Computed values

Within HSE06, rhombohedral Na₄In₃RhSe₈ in R3̄m, #166 is found to have a NaRhSe₂–NaInSe₂ mixing energy (R3̄m endmembers as reference) of 13.09 meV per atom.